Compound, Space group, System, Functional, Remark, Result
magnesium ruthenium arsenide (MgRuAs), P-62m, "(10-10) surface, thickness t = 11.6 Å", r²SCAN, -, work function 4.21 eV
Pt-Ag compound Pt4Ag, R-3m, "(10-11) surface, thickness t = 7.2 Å", PET-MAD-S 1.6 (machine-learned potential), -, surface energy 1.80 J/m2
SrSbO2Cl, Cmcm, -, GGA-PBEsol, -, elastic Debye temperature 297.4 K
Zr-Al-Sn compound Zr5AlSn3, P6_3/mcm, "lead dopant on an aluminum site (Pb_Al), site fraction 1/4", LDA, -, density of states within about 0.4 eV of the Fermi level 0.665 states/eV per atom
SrGaBi, Pnma, -, HSE06, -, density of states within about 0.4 eV of the Fermi level 0.128 states/eV per atom
Nb-Mo-Al compound NbMoAl6, C2/m, -, HSE06, -, density of states within about 0.2 eV of the Fermi level 0.114 states/eV per atom; spin polarisation near the Fermi level 12.61 %; largest spin moment on one atom 0.595 μB
ordered Ge2.75Si0.25C, Pm, "nitrogen dopant on a carbon site (N_C) (site 1 of 4), site fraction 1/8", HSE06, -, computed gap between filled and empty levels 0.000 eV
AgAlO2, I-42d, "(110) surface, 10.5 Å film", r²SCAN, -, ionization potential 6.11 eV
Pd-Ag-Au compound Pd4Ag2Au, C2, -, PET-OMAD-S (machine-learned potential), -, formation energy -0.04 eV/atom
Pd-Cu-Ga compound Pd3CuGa2, P4/mmm, "(110) surface, thickness t = 8.9 Å", r2SCAN+SOC, doubtful: it includes the strain energy of another functional's geometry, surface energy 1.04 J/m2
potassium gallium chromium oxide (KGaCr2O8), C2/m, "neutral potassium self-interstitial (K_i), supercell of 36 atoms", HSE06, -, computed widest gap near the Fermi level 2.414 eV; computed gap between filled and empty levels 0.647 eV; net spin moment of the cell 1 μB
zirconium(IV) fluoride, P2_1/c, "(001) surface, thickness t = 3.8 Å", HSE06, -, surface energy 0.44 J/m2